Relaxed structures from a DFT study of the aqueous cleavage of the Si-Cl bond of Si(SiH3)3-Cl (a cluster model of silicon after a halogen's etch) by HF2⁻; 1 further explicit water

They can include metastable forms and fragments. Learned potentials proposed many of the starting structures.

The reactants' complex (1 Cl, 2 F, 12 H, 1 O and 4 Si atoms, charge -1, singlet), relaxed in B3LYP-D4 in a continuum of water:
20
pbc="F F F"
Si -0.236 -3.006 0.361
Si 0.824 -0.936 0.629
Si 1.719 -0.028 -1.334
Si -0.318 0.581 1.996
Cl 2.605 -1.431 1.809
F -1.146 -0.432 -0.662
F -2.018 1.438 -1.667
O -0.802 3.791 -1.022
H -1.594 -2.982 0.963
H 0.537 -4.093 1.023
H -0.361 -3.35 -1.08
H 3.207 -0.019 -1.297
H 1.294 -0.824 -2.516
H 1.257 1.373 -1.518
H -1.674 0.069 2.328
H -0.465 1.89 1.308
H 0.41 0.816 3.273
H -1.605 0.57 -1.197
H -1.231 2.936 -1.244
H -0.404 3.637 -0.152

The products' complex (1 Cl, 2 F, 12 H, 1 O and 4 Si atoms, charge -1, singlet), relaxed in B3LYP-D4 in a continuum of water:
20
pbc="F F F"
Si 0.659 0.237 -1.92
Si 1.535 -0.239 0.202
Si 2.357 1.619 1.374
Si 0.258 -1.726 1.491
Cl -0.87 1.305 0.804
F 2.93 -1.123 -0.143
F -3.832 0.399 -2.577
O -3.224 -0.327 -0.313
H 0.586 1.697 -2.181
H -0.686 -0.36 -2.115
H 1.551 -0.351 -2.965
H 2.063 2.895 0.673
H 3.842 1.514 1.492
H 1.814 1.691 2.755
H 1.005 -3.01 1.654
H -1.035 -2.059 0.841
H -0.008 -1.2 2.854
H -3.567 0.098 -1.664
H -2.925 -1.251 -0.307
H -2.454 0.191 0.045

An intermediate (1 Cl, 2 F, 12 H, 1 O and 4 Si atoms, charge -1, singlet), relaxed in B3LYP-D4 in a continuum of water:
20
pbc="F F F"
Si -1.735 -1.189 0.197
Si 0.074 -0.034 -0.733
Si 2.162 -0.392 0.26
Si 0.047 0.285 -3.05
Cl 0.602 -2.556 -1.598
F -0.262 1.577 -0.194
F 0.059 -0.147 3.472
O -0.489 2.035 2.464
H -2.611 -0.259 0.973
H -2.583 -1.805 -0.857
H -1.29 -2.253 1.132
H 2.145 -1.558 1.179
H 3.217 -0.608 -0.764
H 2.573 0.798 1.065
H -1.008 -0.532 -3.702
H -0.24 1.714 -3.382
H 1.359 -0.047 -3.663
H -0.175 0.725 3.06
H -0.439 1.956 1.485
H -1.407 2.287 2.655
